Compound & Symmetry & Case & Functional & Remark & Result \\
\hline
AuLaO2 & R-3m & - & PBEsol & - & lowest optical phonon frequency at Γ (imaginary shown as negative) 82.84 1/cm \\
B2CoNi & Amm2, no. 38 & - & HSE06 & - & formation energy per atom -0.14 eV atom⁻¹ \\
Rh2PdZn3 & P4/mmm & - & PBEsol & - & ρ(300 K) 5.3 micro-ohm cm \\
BaNiOS & Cmcm, no. 63 & - & r2SCAN & - & V/N 18.5 A^3/atom \\
Al2B6Sc & P6/mmm, no. 191 & - & HSE06 & - & C33 394.7 GPa; C44 91.23 GPa; Poisson's ratio (Hill) 0.191; longitudinal sound speed in the polycrystalline material 10.96 km/s; transverse elastic wave velocity in the polycrystal 6.776 km/s; Debye temperature derived from elastic moduli 1074 K \\
Ge3S3SnTe & Pm, no. 6 & - & HSEsol & - & calculated energy gap 0.68 eV \\
CaMgN4Si2 & I-4, no. 82 & - & SevenNet-0 (machine-learned potential) & without LO-TO splitting & highest optical phonon frequency at Γ 846 1/cm \\
CdMg2Te4Zn & Cm, no. 8 & ε_[010] = -0.75%, uniaxial & PBEsol & - & total energy per atom referenced to zero strain 0.229 meV per atom; uniaxial stress (tension positive) -0.305 GPa \\